Computed values

formula	system	method	remark	result
clean (0001) surface of titanium	etch step CF4(g) → CF3 (on 3 Ti) + F (on 3 Ti) (CF4 breaking its C-F bond), 1.19 nm² cell	r2SCAN+rVV10	r2SCAN+rVV10's magnetism here may be an artefact	r(F-C) at the TS, bond broken 1.66 Å; lower-bound estimate of the imaginary harmonic frequency at the transition state 666 cm-1
In-Ga-Zn oxide (amorphous, 2:1:1 metal atomic ratio)	Zn atom (with a share of the trapped electrons; neighbours O at 2.00, 2.00 and 2.02 Å; nearest metal In at 2.85 Å; 1.43 Å from the defect) at an O vacancy (charge 0; the missing O was bonded to 2 In, 1 Ga and 1 Zn; nearest metals Zn at 1.4 Å, In at 2.3 Å, In at 2.4 Å, Ga at 2.4 Å and Zn at 3.5 Å)	r2SCAN ΔSCF	not checked against measurements; a learned potential made the glass; it may ionize in a larger cell	Zn 2p core-level shift (CLS) from the mean Zn binding energy in the pristine film -0.11 eV